First-principles data

AsCoGa (R3̄m) by PBEsol → net magnetization 0.0 μB/atom
nickel(II) dichromate (P1̄) by r²SCAN+U (remark: the magnetic order is undecided) → net magnetization 0.0 μB/atom
Be₃ClLi₄O₁₂V₃ (P4̄3n) by r²SCAN+U → net magnetization 0.0 μB/atom
Ag₃O₆TaZn₂ (C2/m) by r2SCAN → net magnetization 0.0 μB/atom
O₉Si₅Te (P2₁) by r2SCAN → net magnetization 0.0 μB/atom
InNa₂S₄Sc (P2/m) by r2SCAN → net magnetization 0.0 μB/atom
Cs₂HfS₄Zn (Fddd) by r2SCAN → net magnetization 0.0 μB/atom
Ca₂₄CuMg₇O₃₂ (Fmmm) by PBE0 (remark: the magnetic order is undecided) → net magnetization 0.0 μB/atom
Ba₂La₂Sb₃ (I4̄) by r2SCAN → net magnetization 0.0 μB/atom
Cr8TiSn7As8O48 (C2) by r²SCAN+U (remark: the magnetic order is undecided) → net magnetization 0.0 μB/atom
GaVO4 (C2221) by r²SCAN+U → net magnetization 0.0 μB/atom
Dy₆Ge₇Ni₁₆ (Fm3̄m) by r2SCAN (remark: 4f moments left out) → net magnetization 0.0 μB/atom
B₃C₂N₅ (P3m1) by r²SCAN+rVV10 → net magnetization 0.0 μB/atom
beta′-molybdic anhydride by r²SCAN+U → net magnetization 0.0 μB/atom
CeO₄Th (Pmmn) by r2SCAN → net magnetization 0.0 μB/atom
AlCuSe₄Si (I4̄) by r²SCAN+rVV10 → net magnetization 0.0 μB/atom
Bi4Sb3Br21 (R-3) by r²SCAN+rVV10 → net magnetization 0.0 μB/atom
vanadium(IV) sulfide (P6̄2c) by r²SCAN+rVV10 → net magnetization 0.0 μB/atom
Al₂BaLa₅O₂ (P4/mmm) by r²SCAN+rVV10 → net magnetization 0.0 μB/atom
N₃RbZr₂ (I4/mmm) by HSE06 → net magnetization 0.0 μB/atom
Bi₅Fe₆Mn₈Si₄ (Cmmm) by r2SCAN → net magnetization 1.8 μB/atom
As₃Cu₂ScTi (R3m) by r2SCAN → net magnetization 0.0 μB/atom
CdBe3Te4 (I-42m) by r²SCAN+rVV10 → net magnetization 0.0 μB/atom
Be₃Ca₂F₁₂O₄SSr₂ (P4̄) by r²SCAN+rVV10 → net magnetization 0.0 μB/atom
Cr₃Cs₈O₁₆Te (Pm) by r²SCAN+U → net magnetization 0.0 μB/atom
S₁₃V₇ (P3̄) by r2SCAN (remark: the magnetic order is undecided) → net magnetization 0.5 μB/atom
CsSc10Te12 (P2/m) by r²SCAN+rVV10 → net magnetization 0.0 μB/atom
Sr2PtO3 (Imm2) by r²SCAN+rVV10 → net magnetization 0.0 μB/atom
antifluorite dipotassium monoxide by r2SCAN → net magnetization 0.0 μB/atom
AlBe₃CuO₅ (R3̄m) by r2SCAN → net magnetization 0.0 μB/atom
Cs5La6CuSe12 (P321) by r²SCAN+rVV10 → net magnetization 0.0 μB/atom
AlNiPd₂Si₂ (Pnma) by r2SCAN → net magnetization 0.0 μB/atom